ωB97M-V/C-PCM//B3LYP-D4 predicts that the aqueous cleavage of the Si-N bond of SiF2-NH in the ring SiF2NH(SiH2NH)3 (a cluster model of silicon nitride) by water (3 further explicit waters, in pure water, associative path) (remark: this method missed its lab check) has a Gibbs free energy of the third intermediate (adduct) relative to the separated reactants at 25 °C of 10.6 kJ mol⁻¹, a fourth transition-state free energy with respect to infinitely separated reactants (silicon–nitrogen bond cleavage, 25 °C) of 21.6 kJ mol⁻¹ and a ΔG_PC relative to isolated reactants (T = 25 °C) of -12.1 kJ mol⁻¹.
r²SCAN on HSE06 geometries gives Cu on Sn's site in rutile SnO2 in P42/mnm (charge 0, spin 3/2, about C2v symmetry, nucleus: Cu with 6 O at 1.92 to 2.08 Å, part of the defect and with the most spin) (remark: transition-metal guests' couplings missed their lab check; the ground state is unsure; the orbital term is left out, and may be large) a dipolar ⁶³Cu hyperfine coupling A_dip (A∥ = A_iso + 2A_dip) of -8.86 MHz.
DFT-r2SCAN predicts that Co migration by the vacancy mechanism in RuSi in Pm-3m (on Si's site, paired with a vacancy of Si) (remark: not checked against measurements; a structure wasn't relaxed in its final electronic state; activation energies built on it missed their lab check) has a barrier to long-range 3D migration of 2.83 eV and a highest saddle-point energy for solute jumps, relative to the most stable solute–vacancy pair of 2.83 eV.
r²SCAN on HSE06 geometries predicts that the Ge(Al)-Zr(Al) associate in Al1 N1 (charge +1, spin 1/2, about Cs symmetry, nucleus: Al with 4 N at 1.87 to 1.93 Å, 3.0 Å from the atom with the most spin) (remark: this charge is never the stable one; the isotropic part lacks core polarization) has an isotropic component of the aluminum-27 hyperfine interaction of 18.5 MHz and an axial part b of the aluminum-27 hyperfine interaction (A∥ = A_iso + 2b) of 0.39 MHz.
DFT-PBEsol gives randomly located silicon vacancy defects (V_Si) in cubic Si1 V3 in Pm3̄n, No. 223 (defect site fraction 6.2/100 overall, 25% on Si sites, spin-polarized with FM initial guess) (remark: many defects may have changed form on relaxing) a typical nearest-neighbor distance d(Si–Si) of 3.92 angstrom, a typical d_NN(Si→V) of 2.53 angstrom and a typical nearest-neighbor distance d(V–V) of 2.30 angstrom.
PBEsol ΔSCF on r²SCAN+rVV10 geometries predicts that an N atom (in FN; bonded to F, and to As and Ga of the surface) of reacted NF3 (split into FN (on As and Ga) and 2 × F (on Ga)) on bare GaAs(110) (coverage 0.74 per nm²) (remark: its lab check passed, but had no case like this; other products may be lower; less sure, as electrons probably drifted into a level that the hole pulls down) has a BE(N 1s) relative to E_vac of the surface prior to adsorption (single-line experimental calibration) of 404.10 eV.
DFT (LDA) gives BaTiO₃ perovskite (2 Nd_Ba + 1 Ba vacancy per 8 f.u.) (minimum-energy arrangement found, unstressed, SG P4mm, axes of the pseudocubic cell labeled a ≤ b ≤ c, single domain, T = 0 K, fixed strain) (remark: the same calculation in r2SCAN+rVV10 missed its lab check; the cell is polar, so this may be a frozen ferroelectric's response) an effective dielectric constant along the b axis over a ±1 MV/cm field range of 204, an induced dielectric polarization P_ind (E ∥ b, 1 MV/cm) of 18.00 μC/cm² and a volumetric capacitive energy density at 1 MV cm⁻¹ along b of 6.32 J/cm³.
PBEsol ΔSCF on HSE06 geometries gives an O atom (bonded to 1 H at 1.04 Å and 2 Ga at 1.84 to 1.98 Å; bonded to the added H; 4.6 Å into the amorphous InGaZnO4 from the interface) at a Ga vacancy with added 3 H (charge 0; 3.0 Å into the amorphous InGaZnO4 from the interface) in a stack of a-SiO₂ on a-InGaZnO₄ (remark: atoms' shifts narrowly missed their lab check; one small model of the interface; includes a wider rearrangement of the stack; an unsure alignment; atoms move off their sites) an E_B − ⟨E_B⟩ for O 1s (average taken inside the amorphous InGaZnO₄ without the defect) of 0.86 eV, an initial-state O 1s CLS vs. the mean line of the defect-free a-InGaZnO₄ interior of 0.06 eV and a final-state shift ΔE_FS(O 1s) vs. the mean line inside a-InGaZnO₄ without the defect of 0.80 eV.
HSE06 band edges on the r²SCAN+rVV10 line-up gives a shorted capacitor of monoclinic (P21/c) Hf0.5Zr0.5O2 (001) between O-ended IrO2(100) electrodes (8 cation planes thick, ordered alloy, clamped to the polar phase's lattice, twofold axis a along the polar phase's long axis, rutile IrO2 strained to fit the film, abrupt single-domain model) (remark: this method missed its lab check) an interfacial E_C − E_F (top and bottom average) of 2.87 eV and a valence band offset to the electrode Fermi level, averaged over both interfaces of 2.59 eV.
DFT-r2SCAN predicts that an O atom (bonded to 3 Ga; 2.34 Å from the defect) at an O vacancy holding two H (charge +2; as one H on metal and a hydroxyl; the missing O was bonded to 2 Ga and 1 Zn; nearest metals Ga at 1.9 Å, Ga at 1.9 Å, Ga at 2.9 Å, Zn at 3.0 Å and Zn at 3.3 Å) in non-crystalline Ga-Zn oxide of metal composition Ga:Zn = 1:2 (remark: not checked against measurements; a learned potential made the glass; without the cell's charged background, about 0.2 eV higher per unit of positive charge; with the core hole its sign may differ) has an initial-state O 1s core-level binding energy shift relative to the O average in the defect-free film of 0.98 eV and an initial-state contribution to the O 1s binding energy shift, referenced to the same atom with no defect present of 0.81 eV.
optB88-vdW on rev-vdW-DF2 geometries predicts that an ordered monolayer of the phosphonic acid C7H9O3P (R-PO(OH)2 → RPO3H* + H*, R = benzyl, H* on a surface anion) on alpha-phase Al₂O₃ with a clean exposed (0001) plane (remark: not checked against measurements; a small difference, which magnifies errors; at one density or more, protons moved, so the layer isn't quite the equation's product; at one density or more, the molecules pull a cation off the surface, and may etch it; at one density or more, includes a rearrangement of the surface) has an incremental reaction energy per added molecule (3.41 → 5.11 nm⁻², negative if exothermic) of -2.6 eV.
DFT-r2SCAN gives an In atom (bonded to 5 O; to 6 O without the defect; 2.74 Å from the defect) at an O vacancy (charge 0; the missing O was bonded to 2 In, 1 Ga and 1 Zn; nearest metals Zn at 1.5 Å, Ga at 1.7 Å, In at 2.2 Å, In at 2.7 Å and In at 3.2 Å) in amorphous In-Ga-Zn oxide (In:Ga:Zn = 3:2:1) (remark: such values missed their lab check, which had only other elements; a learned potential made the glass; the sign means little, as η is near 1) a ¹¹⁵In NQCC (C_Q) of 190 MHz and a quadrupolar asymmetry parameter η_Q of 0.94.
PBE0-D3(BJ) on r²SCAN+rVV10 geometries predicts that the reaction C=C + HCl → C(Cl)-CH of one molecule with one C=C bond in hydrogenated amorphous carbon (a-C:H) with 36% H (modelled as C96H54) (at one 1.34 Å bond picked for a low transition state, with the attacked C bonded to 3 C, and the double bond's other C to 1 H and 2 C at angles of 119° and 126° to the bond) (remark: not checked against measurements; the glass is a bond-switching model) has an encounter complex energy relative to the infinitely separated molecule and glass of -0.21 eV.
ωB97M-V with measured sublimation enthalpies gives the reaction W(CO)6(g) + 2 (CH3)3CNH2(g) → W(s) + 11/4 CH3C(CH2)CH3(g) + 3 CO2(g) + N2(g) (remark: this method missed its lab check) a heat of reaction at 298 K (ΔH) of -0.92 eV.
binary-encounter-Bethe (BEB) theory on Hartree-Fock orbitals with an ωB97M-V threshold predicts that gaseous SnH3(hmds) (name: (bis(trimethylsilyl)amido)trihydridotin) (remark: not checked against measurements) has an electron-impact total ionization cross section (TICS) at 10 eV of 0.261 Å², an electron-impact total ionization cross section (TICS) at 12 eV of 0.785 Å², an electron-impact total ionization cross section (TICS) at 15 eV of 3.43 Å², an electron-impact total ionization cross section (TICS) at 20 eV of 10.7 Å², an electron-impact total ionization cross section (TICS) at 30 eV of 20.8 Å² and an electron-impact total ionization cross section (TICS) at 50 eV of 28.7 Å².
DD-r²SCAN predicts that Re on Ga's site in zinc-blende GaP in F-43m (net spin 1 μB at charge +1 and 0 μB at charge 0) has an E(+1/0) - E_VBM of 0.42 eV and an E_CBM - E(+1/0) of 1.93 eV.
DFT-r2SCAN gives La diffusion via vacancies in hexagonal Al1 C1 Ta2 in P6₃/mmc, No. 194 (replacing aluminum, with an aluminum-site vacancy as its partner) (remark: this method missed its lab check; an upper bound) a diffusion activation energy at constant vacancy concentration of 0.19 eV.
DFT-HSE06 gives Co on Ti's site in rutile TiO2 in P42/mnm (charge +1, spin 1, about C1 symmetry) (remark: this charge is never the stable one) a spin population summed over all Co atoms of 0.30 electrons, a spin population summed over all O atoms of 1.77 electrons and a spin population summed over all Ti atoms of -0.07 electrons.
PBE0-D3(BJ)//ωB97X-D3(BJ) predicts that the protonolysis reaction VCl₄(g) + HI(g) → VCl₃I(g) + HCl(g) (remark: the same calculation in ωB97M-V missed its lab check on activation energies) has a H(TS) − H(separated reactants) at 298 K on the doublet (S = 1/2) surface of 49.4 kJ mol⁻¹.
HSE06 on r²SCAN geometries predicts that ZnTe (F-43m) with 6.25% of the Te atoms replaced by P (1.1×10²¹ cm⁻³) (neutral dopants in a periodic supercell, lattice constants fixed at the undoped r2SCAN+rVV10 values, without SOC) (remark: this method missed its lab check) has a calculated E_g(doped) − E_g(undoped), taken between host-like band edges of -0.089 eV.
rev-vdW-DF2 gives solid Ti(C9H27Si4)(NMe2)3 (C9H27Si4 has SMILES C[Si](C)(C)[Si-]([Si](C)(C)C)[Si](C)(C)C) (molecular solid, space group: R3c, formula units per primitive cell: 2, packing: hypothetical, from the Hf analog) (remark: this method missed its lab check on differences between like compounds) a change in zero-point vibrational energy (ZPVE) upon sublimation of -3.3 kJ mol⁻¹.
DFT-r2SCAN gives the 8 non-hydroxyl O atoms (those within 4 Å of the defect) at interstitial H (charge -1; as a hydroxyl; nearest metals Zn at 2.5 Å, Zn at 2.5 Å, In at 2.7 Å, Zn at 2.7 Å and Zn at 2.8 Å) in amorphous In-Ga-Zn oxide (In:Ga:Zn = 1:1:4) (remark: not checked against measurements; a learned potential made the glass; metals trap two of the electrons, and in HSE06 such forms are almost never as stable as charge +1; includes a lasting rearrangement of the glass; without the cell's charged background, about 0.2 eV higher per unit of positive charge) an average initial-state O 1s core-level binding energy shift relative to the same atoms in the defect-free structure of -0.36 eV.
DFT-r2SCAN predicts that diffusion of the pair of substitutional Fe and a vacancy on Ti sites along the Σ3 (112)[1-10] symmetric tilt grain boundary in rock-salt TiN (remark: not checked against measurements) has a segregation energy referenced to the identical defect in bulk TiN (negative values favor segregation) of -1.41 eV.
DFT-r2SCAN gives monoclinic (P21/c) Hf0.5Zr0.5O2 with Y on 6.25% of the cation sites and P on 6.25% of the cation sites (stress-free, one quasi-random Hf14Zr14Y2P2O64 cell) (remark: not checked against measurements) a relative energy with respect to the ferroelectric Pca2_1 phase of -54.2 meV per formula unit.
ωB97M-V/SMD//B3LYP-D4 with 12 explicit outer waters gives the aqueous equilibrium [Cu(H2O)6]²⁺ + C6H5O3⁻ ⇌ [Cu(C6H5O3)(H2O)4]⁺ + 2 H2O (ligand, in any protonation state: maltolate) (remark: this method missed its lab check; the method's mean absolute error on like measurements is 2.5 log units) a log10 K_assoc at T = 25 °C of 11.5 and a standard Gibbs free energy of reaction at 25 °C of -65.7 kJ mol⁻¹.
RPBE//rev-vdW-DF2 predicts that the reaction Ni(tmeda)Cl2* + Al* → Ni(tmeda)Cl* + AlCl* on Al-terminated Ni2Al3(10-11) (tmeda: tetramethylethylenediamine) (remark: the barrier may be too low, as DFT didn't follow the whole path) has an energy barrier measured from the isolated adsorbed reactants of 0.53 eV.
rev-vdW-DF2 gives H in place of one Co atom 1.9 Å below the Co/Si-terminated CoSi2(110) surface (H sits at the side of the vacancy, whose formation is included) (remark: this method missed its lab check on pure metals) an E_sub(H_Co), references ½ H₂ gas and FM solid Co of 2.29 eV and a ΔE_seg (this site minus the equivalent site at 3.8 Å depth) of -0.10 eV.
RPBE//r²SCAN+rVV10 predicts that the reaction Al* + 3 F* + NH3(g) → Al vacancy + AlF3(NH3)(g) at a top Al atom (originally bonded to 6 F) on α-AlF₃(011̄2), six-coordinated site (1.92 nm^2 surface supercell) (remark: not checked against measurements) has an overall reaction energy per atom removed of 1.83 eV.
r²SCAN+rVV10 gives perovskite BaTiO3 with 2 La for Ba and 2 Ga for Ti in 8 formula units (one quasi-random cell, stress-free, space group Cm, pseudocubic axes a ≤ b ≤ c) (remark: not checked against measurements; the cell is polar, so this may be a frozen ferroelectric's response; includes local shifts around the defects) an ionic polarization calculated from formal charges of 12.1 μC/cm².
HSE06 ΔSCF on r²SCAN+rVV10 geometries gives a surface F atom (bonded to Zr of the adsorbate; accepting 3 H bonds from N; 0.4 Å above the adsorbate-free surface's top heavy atom) beside reacted Zr(NMe2)4 (split into C6H18FN3Zr (with F from the slab, with no bond to the surface) and C2H6N (on Si)) on (0001) surface of β-Si₃N₄ with 6.0 F/nm² and 6.0 NH/nm² (coverage 0.67 × 10¹⁴ cm⁻²) (remark: its lab check passed, but had no case like this; other products may be lower) a BE(F 1s) relative to E_vac of the surface prior to adsorption (single-line experimental calibration) of 689.63 eV.
rev-vdW-DF2 gives the reaction Ir(EtCp)(chd)* → Ir(cyclo[CH2CHCHCHCHCH])(EtCp)* + H* on Ir(111) precovered with 5.0 O per nm² (1.61 nm² cell, chd: 1,3-cyclohexadiene) (remark: this method missed its lab check on clean surfaces' barriers) a change in transition-state energy from the clean surface, with both energies relative to the gas of -0.04 eV.
r²SCAN-D4//ωB97X-D3(BJ) gives the gas-phase dissociation Mo(CO)5(SMe2) → Mo(CO)4(SMe2) + CO (remark: not checked against measurements) a dissociation energy at 0 K of 1.65 eV.